crystal  symmetry  system  theory  remark  γ_surf [J/m^2]
AsPRh  #14  (110) face, t_film = 8.0 Å  PET-OMAD-S (machine-learned potential)  -  1.6
Ca3Zn2Si4  C2/m  (010) surface, 6.1 Å film  HSE12s  doubtful: it includes the strain energy of another functional's geometry  1.0
CaGaZn₃  #107  (100) face, t_film = 4.2 Å  HISS  doubtful: it includes the strain energy of another functional's geometry  1.0
Bi₂LaY  #166  (112̄0) face, t_film = 11.3 Å  TM  doubtful: it includes the strain energy of another functional's geometry  1.1
C₂InSc₄Sn  #187  (112̄0) face, t_film = 6.6 Å  DFT (r2SCAN)  -  1.5
Al₃FeMn₂  #123  (101) face, t_film = 8.1 Å  SevenNet-0 (machine-learned potential)  -  2.0
Br₄CsCu₂Li  #23  (010) face, t_film = 12.5 Å  DFT (r2SCAN)  -  0.1
Mg₅PdRh₄  #123  (110) face, t_film = 8.8 Å  hybrid DFT (HSE06)  doubtful: it includes the strain energy of another functional's geometry  1.6
Sc₄SiZn₃  #166  (101̄0) face, t_film = 6.7 Å  GAM  doubtful: it includes the strain energy of another functional's geometry  1.7
CuNi₂Sb  #225  (110) face, t_film = 6.3 Å  MS-B86bl  doubtful: it includes the strain energy of another functional's geometry  1.2
CY  #12  (010) face, t_film = 3.5 Å  HSE12s  doubtful: it includes the strain energy of another functional's geometry  1.3
PtAg8  I4/mmm  (001) surface, 6.0 Å film  DFT (r2SCAN)  -  1.1